First-principles data

reaction W((CH3)3CN)2(N(CH3)2)2(g) + 3 SiH2I2(g) → WSi2(s) + 2 CH3C(CH2)CH3(g) + 2 CH3NCH2(g) + SiI2(g) + 2 NH3(g) + 4 HI(g); rev-vdW-DF2 (remark: this method missed its lab check, putting depositions too far uphill); E_elec(products) − E_elec(reactants) 5.26 eV; reaction free energy at 200 °C with each gas at 1 bar 0.01 eV; reaction free energy at 300 °C with each gas at 1 bar -0.99 eV; reaction free energy at 400 °C with each gas at 1 bar -2.00 eV
Si2CN4 [#41], carbon-site zinc; DD-RSH-CAM; d_min(Zn–N), q = -1 1.78 Å; Zn dopant offset from the lattice site at q = -1 0.68 Å; d_min(Zn–N), q = -2 1.73 Å; Zn dopant offset from the lattice site at q = -2 0.71 Å; d_min(Zn–N), q = -4 1.73 Å; Zn dopant offset from the lattice site at q = -4 0.72 Å
Ta2C [#164], nitrogen trapped by the tantalum vacancy, V_Ta-trapped N, 5 Ta/1 C coordination, host C relaxed away from lattice sites, V_Ta formation counted, referenced to N2(g) and pure Ta; PBEsol on rescaled r2SCAN geometries (remark: not checked against measurements); solution energy without ZPE correction 2.87 eV; E_sol incl. r2SCAN ZPE 2.91 eV
hydroxylated m-HfO2(-111) (2.3 terminal OH and 2.3 μ-OH per nm²), band of the antisymmetric Hf-O stretch of O bonded to two Hf (one mode per cell) at the reacting site after the step O-H* + Hf(OMe)4 → O-Hf(OMe)3* + MeOH, lateral cell size 1.3 nm²; PBEsol (remark: not checked against measurements; the product may have lower forms); absolute IR intensity A per cell (E-field perpendicular to the surface) 98 km/mol
clean β-Si3N4(0001) surface, C atom (bonded to H and 2 C; C-C 1.36 to 1.45 Å; 3.1 Å above the adsorbate-free surface's top heavy atom) of adsorbed MgCp2 (with a ligand detached from its metal), θ = 0.67 nm⁻²; r2SCAN+rVV10 (remark: the surface is metastable, as it has a lower form; partly dissociated, with a bond stretched by over 18%; at best metastable, as a reacted form is lower); C–H bond length 1.08 Å
CCHCHCO/Pt(111); rev-vdW-DF2; shortest C-Pt distance (adsorbate C, surface Pt) 2.00 Å; maximum C-C bond length within the adsorbate 1.48 Å; longest carbon-hydrogen bond length in the adsorbate 1.10 Å; adsorbate C–O bond length 1.21 Å
the reaction COOH* → CO* + OH* on Al-terminated D023-ZrAl3(110); optB88-vdW//rev-vdW-DF2 (remark: the same calculation in rev-vdW-DF2 missed its lab check); activation energy from the adsorbed reactant 0.84 eV
clean TiN(100), band of the Ti-O stretch of O bonded to Mo and Ti (mixed with the Mo-O stretch of O bonded to Mo and Ti; the higher in wavenumber of 2 such; one mode per cell) at the reacting site after the step MoO2Cl2 → MoO2Cl* + Cl*, lateral cell size 1.2 nm²; r2SCAN+rVV10 (remark: the product may have lower forms); mean bond distance of the stretching bonds 1.920 Å; Cartesian harmonic force constant k coupling the two atoms along their bond 7.6 eV/Å²; participation of the named motion in the band 67 %
Ge dangling bond with mixed back-bonding (two Si, one Ge) near SiO2-covered relaxed Si0.5Ge0.5(001), 0.5 Å into the Si0.5Ge0.5 from interface 2, total charge 0, reaction: Ge• + HF → Ge-F + H; RPBE + transition-state theory with a kT/h prefactor (remark: one path at one site in one model; the released atom ends up bonded, not free; not checked against measurements); log10(k_forward [s⁻¹]), ZPE included, at 125 °C 3.2; log10(k_forward [s⁻¹]), ZPE included, at 400 °C 7.4; log10 of the ZPE-corrected reverse rate constant in s⁻¹ at 125 °C 0.7; log10 of the ZPE-corrected reverse rate constant in s⁻¹ at 400 °C 5.9
vitreous La2Si2O7, reaction La-O + H2 → La-H + H-O of one molecule with one La-O bond, one representative site: d(La–O) = 2.64 Å, attacked La neighbors 8 O, leaving O neighbors 1 Si + 3 La, ∠La–O–X = 94°, 98°, 113° from this bond; transition-state theory on r2SCAN+rVV10 (remark: not checked against measurements; a learned potential made the glass; other bonds change too; the attacked bond doesn't fully break; no tunnelling or back reaction); log₁₀ A (pre-exponential factor A in s⁻¹, with zero-point correction, 25 °C) 12.1; log₁₀ A (pre-exponential factor A in s⁻¹, with zero-point correction, 400 °C) 12.3; log₁₀ A (pre-exponential factor A in s⁻¹, with zero-point correction, 900 °C) 12.2
gaseous Ir(PF3)2, name: bis(trifluorophosphine)iridium; binary-encounter-Bethe (BEB) theory on G0W0 levels//ωB97X-D3(BJ) (remark: not checked against measurements); total ionization cross section at an incident electron energy of 8 eV 0.00171 Å²; total ionization cross section at an incident electron energy of 10 eV 0.526 Å²; total ionization cross section at an incident electron energy of 12 eV 1.54 Å²; total ionization cross section at an incident electron energy of 15 eV 3.03 Å²; total ionization cross section at an incident electron energy of 20 eV 6.00 Å²; total ionization cross section at an incident electron energy of 30 eV 11.5 Å²
GaN, arsenic-vacancy pair (As_N–Vac_N), total magnetic moment 0 μB for q = +1 and 1 μB for q = 0, metastable configuration at q = +1; DD-r2SCAN (remark: such values missed their lab check); Franck–Condon relaxation energy in charge state +1 after a vertical transition from charge state 0 0.79 eV; HR factor, q = +1, starting at the q = 0 geometry 29; effective phonon energy at charge +1, +1/0 configuration coordinate 23 meV; Franck–Condon relaxation energy in charge state 0 after a vertical transition from charge state +1 0.77 eV; HR factor, q = 0, starting at the q = +1 geometry 28; effective phonon energy at charge 0, +1/0 configuration coordinate 24 meV
bilayer model 2 of a-SiO2 on top of a-InGaZnO4, N on O's site with added H (charge +6; 0.2 Å into the amorphous InGaZnO4 from the interface; nearest its centre are O at 1.4 Å, O at 1.9 Å and N at 1.9 Å) in a stack; PBEsol on HSE06 geometries (remark: atoms' shifts narrowly missed their lab check; one small model of the interface; includes a wider rearrangement of the stack; an unsure alignment); defect-induced O 1s core-level binding-energy shift without final-state effects, for an individual atom 3.8 Å from the defect centre 1.12 eV; defect-induced In 3d core-level binding-energy shift without final-state effects, for an individual atom 4.2 Å from the defect centre 1.26 eV; defect-induced Si 2p core-level binding-energy shift without final-state effects, for an individual atom 4.4 Å from the defect centre 1.49 eV; defect-induced O 1s core-level binding-energy shift without final-state effects, for an individual atom 4.5 Å from the defect centre 1.59 eV
5-coordinated surface site of FeF3 (01-12), reaction Fe* + 3 F* + 3 HCl(g) → Fe vacancy + FeCl3(g) + 3 HF(g) at a top Fe atom (originally bonded to 5 F), lateral cell area of 1.33 nm²; rev-vdW-DF2//r2SCAN+rVV10 (remark: r2SCAN+rVV10 missed its lab check on which materials etch); ΔE_rxn per atom removed (overall reaction) 2.83 eV
Si(100)-(2×1), with one NH2 and one H on each dimer, and every NH2 on the same side of the row, reaction N-H* + SiH2(NEt2)2 → N-SiH2(NEt2)* + HNEt2 (first ligand exchange), 1.18 nm² cell; HSE06-D3(BJ)//r2SCAN+rVV10 (remark: r2SCAN+rVV10 missed its lab check on barriers; a higher saddle may lie on the way; crowded by its periodic images); barrier height ΔE‡ referenced to the adsorbed reactant state 1.05 eV; E(TS) − E(separated reactants) 0.29 eV; effective activation barrier E_eff (maximum height of any state above any preceding state, desorption included) 1.05 eV
AlH2(EtCp) adsorbed on Al-terminated NiAl(100); rev-vdW-DF2 (remark: an adsorbate's ring lies on the surface, and has nearly left its metal); adsorbate Al–H bond length 1.75 Å